First-principles data

compound & space group & method & result \\
\hline
PtBi$_{3}$ & P2$_{1}$/m, No. 11 & r2SCAN+rVV10 & cell volume per atom 27.7 Å3/atom \\
ZnTa$_{2}$O$_{6}$ (zinc tantalate) & Pbcn, No. 60 & r2SCAN & average electron effective mass 2.20 mₑ \\